DFT results

monoclinic HfO2 (space group P2_1/c, No. 14), tellurium substituting for oxygen (Te_O), O site with 4 Hf ligands, mean bond length 2.20 Å, net spin moment 1 μB when the charge is +5 and 0 μB when it is +4, metastable geometry at charge +5 by HSE06 (remark: it has rearranged away from the named sites; one charge is never the lowest (negative U); an unsure charge correction) → transition level above valence band (+5/+4) 0.70 eV, transition level below conduction band (+5/+4) 5.02 eV
Si on Al's site in a stack of amorphous Al2O3 between Mo(110) electrodes, 3.1 Å from the electrode's outer plane at interface 1, in the amorphous Al2O3, at a site bonded to 4 O, 8.9×10¹³ per cm² by PBEsol (remark: one site in one model; not checked against measurements) → formation energy at the electrode's Fermi level (against Si and fcc Al) 1.37 eV
H loss from CH2* to give CH* and H* on the Si-terminated (210) facet of TiSi (axis convention b < c < a) by optB88-vdW//rev-vdW-DF2 (remark: the same calculation in rev-vdW-DF2 missed its lab check) → activation barrier from the adsorbed reactant 1.01 eV
C dangling bond with three Si neighbors and an added F atom near the polar 4H-SiC/SiO2 interface, depth 1.0 Å in the 4H-SiC, SiO2 on C-face (000-1), interface 2 by HISS (remark: one site in one model; shallow levels aren't counted; a lower structure may be missing) → stable charge across the gap of 4H-SiC 0.00 e